GGA-PBEsol run on GeSi₂O₆ (space group C222, No. 21) finished: a-axis lattice constant = 5.143 angstrom, lattice parameter b = 9.049 angstrom, c lattice constant = 5.669 angstrom, density ρ = 2.830 g/cm³, mean nearest-neighbour distance = 1.630 angstrom
GGA-PBEsol run on AlCo₂Ti (space group P4/mmm, No. 123), uniaxial [001] strain of -3% finished: a-axis lattice constant = 4.099 angstrom, c lattice constant = 2.811 angstrom, density ρ = 6.775 g/cm³, mean nearest-neighbour distance = 2.485 angstrom, shortest Ti–neighbor distance in the first coordination shell = 2.485 angstrom, distance from Ti to its farthest first-shell neighbor = 2.485 angstrom